Calculated properties

AM05 run on MgTiF6 [Fm-3m] (remark: doubtful) finished: orientationally averaged effective hole mass (harmonic average) = 3.141 m0